Computed values

At the HSE06 level, N substituting for O (5-fold site) in CsIO3 in Pmn21 (1 in 18) shows a ΔE_sub of 4.88 eV.
According to PET-OMat-S (machine-learned potential), a neutral Sc-on-Hf antisite (site 2 of 3) in ScHf5N6 in C2/m (36-atom cell, from the pure elements) has a formation enthalpy of -0.66 eV.
At the PET-OMat-S (machine-learned potential) level, Cd1 Hg4 S1 Se3 Te1 in C222₁, No. 20 shows a formation energy from the elements of -0.25 eV atom⁻¹.
According to HSE06+D3, a sheet of SnGeSe4 in C2/c (1 layer) has an ionization potential of 6.35 eV.